Te$_{2}$TlY [R$\bar{3}$m] / r²SCAN / static permittivity 20.8
ordered Ga$_{0.75}$Al$_{0.25}$N [P$\bar{4}$3m], +1.6% biaxial strain in the (001) plane / MS-B86bl / energy relative to the unstrained cell 3.521 meV/atom / mean in-plane stress, positive in tension 3.449 GPa